DFT results

Calculations on O12Rb2Sb2UW in Pmc2_1 with r²SCAN yield a shear modulus G of 56 GPa and a tensile modulus of 139 GPa. Calculations on TiOSe in P213 with r²SCAN+U yield a shear modulus G of 60 GPa and a tensile modulus of 157 GPa. With r²SCAN, we obtain for Mo2O8Zr in P-3m1 a shear modulus G of 13 GPa and a tensile modulus of 34 GPa. Calculations on MgO6Rh2Ti in R3 with r²SCAN+U yield a shear modulus G of 87 GPa and a tensile modulus of 228 GPa. With r²SCAN, we obtain for Li5Nb5O25SiTi4 in P1 a shear modulus G of 74 GPa and a tensile modulus of 191 GPa. Calculations on PbCoSiO4 in P63 with r²SCAN+U yield a shear modulus G of 27 GPa and a tensile modulus of 69 GPa. With r²SCAN, we obtain for B2HfLuOs in P4/mbm a shear modulus G of 150 GPa and a tensile modulus of 361 GPa. With r²SCAN, we obtain for Mo2S in P4/nmm a shear modulus G of 38 GPa and a tensile modulus of 98 GPa. Calculations on CuO3Si in Pmma with r²SCAN+U yield a shear modulus G of 29 GPa and a tensile modulus of 73 GPa. With r²SCAN, we obtain for Ge7Te8 in P-3m1 a shear modulus G of 13 GPa and a tensile modulus of 33 GPa. With r²SCAN+rVV10, we obtain for CuAu-ordered AsGa2P a shear modulus G of 53 GPa and a tensile modulus of 130 GPa. With r²SCAN, we obtain for La4Tl3 in I4/mmm a shear modulus G of 16 GPa and a tensile modulus of 44 GPa.